First-principles data

Crystal & Symmetry & Case & Method & Remark & Result \\
\hline
Cd$_{2}$Al$_{8}$As$_{7}$PS$_{2}$ & No. 6 & - & MS0 & doubtful: it includes the strain energy of another functional's geometry & energy of mixing from CdAl4P4S and CdAl4As4S in the R3m structure 1.592 meV/atom \\
KAsF$_{6}$ & No. 166 & (11$\bar{2}$0) surface, 15.0 Å thick film & hybrid DFT (HSE06) & - & calculated smallest direct gap 8.139 eV \\
NbPtAu & No. 63 & (001) surface, 11.6 Å thick film & DFT (PBEsol) & - & surface energy 2.15 J/m² \\
Zr$_{2}$TiC$_{3}$ & No. 139 & neutral vacant titanium site, vs. pure elements, 30 atoms/cell & r²SCAN+SOC & doubtful: it includes the strain energy of another functional's geometry & formation energy 8.74 eV \\
Cs2ThH2S4 & P-1 & (110) surface, 13.1 Å film & hybrid DFT (HSE06) & - & calculated smallest direct gap 3.608 eV \\
V4CrW & P2/m & - & DFT (PBEsol) & - & density 9.309 g/cm³; mean distance to the nearest neighbour 2.540 Å; mean distance from Cr to its 14 nearest neighbours 2.743 Å; mean distance from W to its 14 nearest neighbours 2.746 Å \\
Ca2SiGeO6 & Fm-3m & - & rigid-ion Morse (force field) & - & bulk modulus 224 GPa \\
CoTi$_{2}$Si$_{2}$ & No. 127 & neutral vacant titanium site, vs. pure elements, 30 atoms/cell & r²SCAN+rVV10 & - & formation energy 3.32 eV \\
AlInGa2As4 & P-42m & - & DFT (r2SCAN) & - & density 4.995 g/cm³; mean distance to the nearest neighbour 2.486 Å; lattice constant a 5.775 Å; lattice constant c 5.790 Å; mean distance from Ga to its 4 nearest neighbours 2.474 Å; mean distance from In to its 4 nearest neighbours 2.601 Å \\
YCu$_{2}$BiO$_{2}$Se$_{2}$ & No. 99 & phosphorus at the selenium position (site 1 of 2), substitution level 1/8 & DFT (r2SCAN) & doubtful & net spin moment of the cell 0.333 μB; largest spin moment on one atom 0.062 μB \\
Zn$_{2}$SiO$_{4}$ & No. 122 & hydrogen at the oxygen position, substitution level 1/16 & hybrid DFT (HSE06) & - & substitution energy 5.81 eV \\
Ba$_{6}$Au$_{2}$Al & No. 69 & (100) surface, 8.5 Å thick film & r²SCAN+SOC & - & density of states within about 0.2 eV of the Fermi level 0.962 states/eV per atom \\
Mg$_{2}$Zn$_{3}$S$_{4}$Se & No. 44 & - & DFT (PBEsol) & - & formation energy -1.01 eV per atom \\
TaSSe & No. 160 & 2D sheet, 2L & r²SCAN+D3(BJ) & - & cleavage energy 0.46 J/m² \\
VAgAl$_{2}$ & No. 123 & (110) surface, 3.9 Å thick film & r²SCAN+D3(BJ)-ATM & - & surface energy 1.71 J/m² \\
Y$_{3}$PtIn$_{5}$ & No. 189 & (10$\bar{1}$0) surface, 19.2 Å thick film & DFT (LDA) & doubtful: it includes the strain energy of another functional's geometry & surface energy 1.27 J/m² \\
Sr4HfCoO8 & Cmmm & neutral Sr vacancy (site 2 of 2), 28-atom cell & HISS & - & calculated gap between filled and empty levels 1.911 eV; net spin moment of the cell 4 μB; largest spin moment on one atom 1.908 μB \\
Pb$_{2}$SnS$_{2}$Se & No. 6 & - & hybrid DFT (HSE06) & - & calculated widest gap near the Fermi level 0.463 eV; calculated gap between filled and empty levels 0.463 eV \\
B2 TiRu & Pm-3m & Sn substituting for Ti, 1 in 16 & DFT (r2SCAN) & - & density of states within about 0.4 eV of the Fermi level 0.218 states/eV per atom \\
CsCNSe & Pnma & - & BLYP & - & electron effective mass 0.56 electron masses \\
CaPtP & Pmc21 & (110) surface, 3.8 Å film & HISS & - & ionization energy 2.86 eV \\
NiSe$_{2}$V$_{2}$O$_{10}$ & No. 2 & neutral interstitial nickel, vs. pure elements, 30 atoms/cell & r²SCAN+rVV10 & - & formation energy 0.34 eV \\
SrAgCu$_{2}$Sb$_{2}$ & No. 164 & (10$\bar{1}$0) surface, 11.4 Å thick film & PET-MAD-S 1.6 (machine-learned potential) & - & surface energy 0.77 J/m² \\
ZrTi2TaN4 & P2/m & Bi substituting for Ta, 1 in 4 & hybrid DFT (HSE06) & - & density of states within about 0.4 eV of the Fermi level 0.313 states/eV per atom \\
Zr$_{5}$TiN$_{6}$ & No. 164 & neutral vacant nitrogen site (site 2 of 3), 36 atoms/cell & hybrid DFT (HSE06) & - & density of states within about 0.4 eV of the Fermi level 0.311 states/eV per atom \\
Mg2Cd2S3Te & R3m & - & hybrid DFT (HSE06) & - & volume 26.6 Å³ per atom \\
SrAg$_{3}$Se$_{3}$ & No. 148 & neutral interstitial boron atom, 28 atoms/cell & DFT (r2SCAN) & - & largest shift of a host atom 0.852 Å \\
PtTeCl$_{2}$ & No. 2 & 2D sheet, thickness 1 layer & HSE06+BSE & - & binding energy of the lowest direct exciton 0.782 eV; energy of the lowest bright exciton 1.518 eV \\
Ba$_{4}$SbTe$_{2}$Cl & No. 139 & (100) surface, 13.7 Å thick film & DFT (r2SCAN) & - & calculated smallest direct gap 0.987 eV \\
La$_{2}$YNi & No. 62 & (100) surface, 10.4 Å thick film & hybrid DFT (HSE06) & doubtful: it includes the strain energy of another functional's geometry & surface energy 1.04 J/m² \\
Sr$_{2}$Zn$_{6}$Sn$_{3}$ & No. 157 & neutral strontium-on-tin antisite defect, 33 atoms/cell & rMS-RPBEl & - & density of states within about 0.4 eV of the Fermi level 0.275 states/eV per atom \\
Ca$_{2}$Fe$_{2}$Ge$_{2}$N & No. 12 & (010) surface, 3.9 Å thick film & DFT (r2SCAN) & - & mean distance to the nearest neighbour 2.078 Å; distance between the film's outermost nuclei 2.381 Å; shortest distance between two atoms 1.677 Å \\